DFT results

Formula, Space group, Theory, Mean interband ε″ (800–2500 nm)
Ca₂RhPdSn₄, No. 38, r2SCAN, 24